DFT results

cubic Mo (Im-3m), bismuth as a solute on the (110) face, stepped (5 4 -1) surface without reconstruction, 11.5 Å terraces, steps parallel to [1-11], one step-edge Mo replaced by Bi every 8.1 Å along the step / GGA-PBEsol / z − z(unrelaxed step edge) 0.41 angstrom / lateral offset from the unrelaxed step edge toward the lower terrace 0.19 angstrom / minimum Bi-Mo distance 2.82 angstrom